First-principles data

Within PET-OMat-S (machine-learned potential), Au2Ga2Ni3 (R-3m) is found to have a K_0 of 120 GPa.
Within r2SCAN, Fe4RhTi5 (P4/mmm) (remark: doubtful) is found to have a K_0 of 62 GPa.
Co3MoSi5 (I-4m2) was studied in GFN1-xTB (tight binding), where its K_0 equals 159 GPa.
N8Y5Zr3 (R-3m) was studied in PBEsol, where its K_0 equals 208 GPa.
In2O2ScY5 (Amm2) was studied in MACE-MPA-0 (machine-learned potential), where its K_0 equals 67 GPa.
Ti5FeSn2O (Cm) was studied in SevenNet-0 (machine-learned potential), where its K_0 equals 119 GPa.
Within HSE06, Cr3Fe (Pm-3n) (remark: doubtful) is found to have a K_0 of 296 GPa.
AgCoCuNi (Pmm2) was studied in PBEsol, where its K_0 equals 171 GPa.
CdMgSeTe (Pmn21) (in the HgMgSeTe lattice) was studied in PBEsol, where its K_0 equals 42 GPa.
Within SevenNet-0+D3(BJ) (machine-learned potential), C9H14F6N2O4 (P21) is found to have a K_0 of 11 GPa.
C2Hf4SeTe (P-6m2) was studied in SevenNet-l3i5 (machine-learned potential), where its K_0 equals 161 GPa.
Within PBEsol, B6MgTa2 (P6/mmm) is found to have a K_0 of 267 GPa.